r2SCAN meta-GGA gives Hf2 Ni9 Zn1 (P4/mmm, no. 123) a Fermi-level density of states of 0.42 per eV per atom.
r2SCAN meta-GGA predicts that Ag1 Ga3 Y1 (I-4m2, no. 119) has a Fermi-level density of states of 0.19 per eV per atom.